{"compound": "MgZnHg4S5Se", "space_group": "Cm", "method": "LAK", "remark": "doubtful: it includes the strain energy of another functional's geometry", "ΔH_mix relative to MgZn5S5Se (Cm) and MgHg5S5Se (Cm) [meV per atom]": 4.082}